Computed values

| Formula | Space group | System | Method | Remark | Result |
|---|---|---|---|---|---|
| Cd2HgTe3 | Cc, no. 9 | Al-on-Hg substitution, site fraction 1/6 | TM | doubtful: it includes the strain energy of another functional's geometry | energy of substitution 0.11 eV |
| Y2Ni3TiGe4 | C222 | Ga substituting for Ge (site 1 of 3), 1 in 12 | HSE06 | - | density of states within about 0.4 eV of the Fermi energy 0.327 states/eV per atom |
| CaBi2F8 | - | thin (100)-oriented layer, approximately 8 Å thick, indexed in the ordered unit cell, with H on the outermost F sites | HISS | - | EA 2.43 eV |
| YRh2B2C | I4/mmm, no. 139 | (100) surface, film 5.6 angstroms in thickness | PET-OMAD-S (machine-learned potential) | - | γ_surf 2.06 J/m2 |
| SrH4O2I2 | C2/m, no. 12 | neutral native O interstitial, 27-atom supercell, referenced to the pure elements | LDA | doubtful: it includes the strain energy of another functional's geometry | E_f 0.12 eV |
| magnesium orthosilicate (Mg2SiO4) | P-3m1, no. 164 | Sn-on-Si substitution, site fraction 1/6 | MS2 | doubtful: it includes the strain energy of another functional's geometry | energy of substitution 4.77 eV |
| YRuIrSi2 | I-4m2, no. 119 | neutral vacancy on the Y sublattice, 25 atoms/cell | PBEsol | - | density of states within about 0.4 eV of the Fermi energy 0.417 states/eV per atom |
| La5GeSe4 | I4/m, no. 87 | - | r²SCAN-L | - | density of states within about 0.4 eV of the Fermi energy 0.508 states/eV per atom |
| VCoGe | F-43m | neutral Ge-on-V antisite, 24-atom cell | PBEsol | - | M_tot per cell 0.942 μ_B; highest spin magnetic moment among all atomic sites 0.072 μ_B |
| RuIr5 | P4/mmm, no. 123 | - | HSE06 | doubtful: it includes the strain energy of another functional's geometry | E_form -0.01 eV per atom |
| MnCoPdNi | P42/mmc, no. 131 | Au-on-Co substitution, site fraction 1/8 | BEEF-vdW | - | density of states within about 0.4 eV of the Fermi energy 1.050 states/eV per atom; spin polarization P close to the Fermi level -42.12 %; M_tot per cell 48.24 μ_B; highest spin magnetic moment among all atomic sites 3.601 μ_B |
| cadmium hexafluorozirconate (CdZrF6) | Fm-3m, no. 225 | (001) surface, film 16.9 angstroms in thickness | HSE06 | - | γ_surf 0.27 J/m2 |